Simulation summary

crystal  space group  method  remark  result
Hg₅S₄Te  I4̄m2  GGA-PBEsol  -  elastic modulus C44 15.62 GPa; Hill-averaged Poisson ratio 0.391; polycrystalline longitudinal sound velocity 3.074 km s⁻¹; speed of sound (shear waves, polycrystal) 1.300 km s⁻¹; elastic Debye temperature θD 145.8 K
CaLaSe₂  R3̄m  SevenNet-l3i5 (machine-learned potential)  -  elastic modulus C44 40.79 GPa; Hill-averaged Poisson ratio 0.293; polycrystalline longitudinal sound velocity 4.206 km s⁻¹; speed of sound (shear waves, polycrystal) 2.277 km s⁻¹; elastic Debye temperature θD 250.9 K
Cu6AlGe  P-6m2  SevenNet-0 (machine-learned potential)  -  elastic modulus C44 21.40 GPa; Hill-averaged Poisson ratio 0.403; polycrystalline longitudinal sound velocity 4.347 km s⁻¹; speed of sound (shear waves, polycrystal) 1.755 km s⁻¹; elastic Debye temperature θD 253.9 K
MgAgP  P4/nmm  r²SCAN  -  elastic modulus C44 39.96 GPa; Hill-averaged Poisson ratio 0.310; polycrystalline longitudinal sound velocity 5.154 km s⁻¹; speed of sound (shear waves, polycrystal) 2.703 km s⁻¹; elastic Debye temperature θD 345.9 K
Ti₄CuGaC₂  P6̄m2  SevenNet-0 (machine-learned potential)  doubtful: the cell is unstable against strain in DFT  elastic modulus C44 63.86 GPa; Hill-averaged Poisson ratio 0.288; polycrystalline longitudinal sound velocity 6.327 km s⁻¹; speed of sound (shear waves, polycrystal) 3.450 km s⁻¹; elastic Debye temperature θD 482.4 K
Cs₂MoOF₅  I4mm  GGA-PBEsol  -  elastic modulus C44 5.26 GPa; maximum site-projected spin moment 0.505 μB; Hill-averaged Poisson ratio 0.333; polycrystalline longitudinal sound velocity 2.292 km s⁻¹; speed of sound (shear waves, polycrystal) 1.148 km s⁻¹; elastic Debye temperature θD 139.3 K
Mg6AgZn  I4/mmm  PET-OMat-S (machine-learned potential)  -  elastic modulus C44 33.79 GPa; Hill-averaged Poisson ratio 0.297; polycrystalline longitudinal sound velocity 4.520 km s⁻¹; speed of sound (shear waves, polycrystal) 2.431 km s⁻¹; elastic Debye temperature θD 295.0 K
AuCuGa₂O₄  P6̄m2  MACE-MPA-0 (machine-learned potential)  -  elastic modulus C44 25.53 GPa; Hill-averaged Poisson ratio 0.339; polycrystalline longitudinal sound velocity 4.854 km s⁻¹; speed of sound (shear waves, polycrystal) 2.395 km s⁻¹; elastic Debye temperature θD 348.9 K
CaNi2Ga  R-3m  PET-OMat-S (machine-learned potential)  -  elastic modulus C44 14.49 GPa; Hill-averaged Poisson ratio 0.306; polycrystalline longitudinal sound velocity 4.461 km s⁻¹; speed of sound (shear waves, polycrystal) 2.359 km s⁻¹; elastic Debye temperature θD 299.3 K
MgHg₄Se₂Te₃  I4̄m2  SevenNet-0 (machine-learned potential)  -  elastic modulus C44 14.00 GPa; Hill-averaged Poisson ratio 0.379; polycrystalline longitudinal sound velocity 2.688 km s⁻¹; speed of sound (shear waves, polycrystal) 1.188 km s⁻¹; elastic Debye temperature θD 123.7 K
CaSc₃  P6̄m2  PET-OMAD-S (machine-learned potential)  -  elastic modulus C44 16.10 GPa; Hill-averaged Poisson ratio 0.275; polycrystalline longitudinal sound velocity 4.931 km s⁻¹; speed of sound (shear waves, polycrystal) 2.747 km s⁻¹; elastic Debye temperature θD 305.0 K
Ti₃IrRhIn₃  P6̄  PET-MAD-S 1.6 (machine-learned potential)  -  elastic modulus C44 66.00 GPa; Hill-averaged Poisson ratio 0.299; polycrystalline longitudinal sound velocity 4.788 km s⁻¹; speed of sound (shear waves, polycrystal) 2.562 km s⁻¹; elastic Debye temperature θD 327.3 K
Al5AsSb4  I-4  PET-OMat-S+D3(BJ) (machine-learned potential)  -  elastic modulus C44 40.72 GPa; Hill-averaged Poisson ratio 0.272; theoretical Vickers hardness (Hv, empirical model) 4.639 GPa; polycrystalline longitudinal sound velocity 4.848 km s⁻¹; speed of sound (shear waves, polycrystal) 2.712 km s⁻¹; elastic Debye temperature θD 297.0 K
NaZnSeH  R-3m  PET-OMAD-S (machine-learned potential)  -  elastic modulus C44 17.51 GPa; Hill-averaged Poisson ratio 0.262; polycrystalline longitudinal sound velocity 3.911 km s⁻¹; speed of sound (shear waves, polycrystal) 2.220 km s⁻¹; elastic Debye temperature θD 279.9 K
CaPtGaAl₂  I4mm  PET-OMat-S (machine-learned potential)  -  elastic modulus C44 38.50 GPa; Hill-averaged Poisson ratio 0.321; polycrystalline longitudinal sound velocity 4.504 km s⁻¹; speed of sound (shear waves, polycrystal) 2.314 km s⁻¹; elastic Debye temperature θD 286.4 K
InSi₂  R3̄m  MACE-MPA-0 (machine-learned potential)  -  elastic modulus C44 2.17 GPa; Hill-averaged Poisson ratio 0.369; polycrystalline longitudinal sound velocity 3.523 km s⁻¹; speed of sound (shear waves, polycrystal) 1.607 km s⁻¹; elastic Debye temperature θD 192.0 K